Task: estimate the r2SCAN+rVV10 result for the band of the rock of CH3 bonded to Si (the higher in wavenumber of 2 such; 2 modes per cell) at the reacting site after the step O-H* + SiMe3(NEt2) → O-SiMe2(NEt2)* + CH4 on α-cristobalite SiO2(101) with 4.9 single silanols per nm² (1.6 nm² cell) (remark: the product may have lower forms).
Answer: relative contribution of the named vibration to the band 71 %